Simulation summary

When Ti2VCN2 (space group I4mm) is calculated with PBEsol, the density of electronic states g(E) within roughly 0.2 eV on either side of the Fermi level is 0.444 states/eV per atom, the arithmetic mean of the Voigt and Reuss shear moduli is 206.0 GPa, the E_Hill is 503.1 GPa, the c11 is 562.1 GPa, the c12 is 223.2 GPa and the c13 is 124.3 GPa.
We ran PET-OMAD-S (machine-learned potential) on ordered Mg₀.₂₅Cd₀.₇₅Ag (space group Im3̄m, cubic) and found that its enthalpy of formation is -0.12 eV/atom.
We ran GLLB-SC on fluorite CdF₂ (space group Fm3̄m, cubic) (under 10 GPa) and found that its conduction-band effective mass is 0.47 mₑ. In experiments on CdF2 (Fm-3m) at ambient pressure, the electron mass is 0.4 m_e.
We ran LDA on CsCl-type IrAl and found that its avg. Fermi velocity vF is 4.469 10⁵ m/s.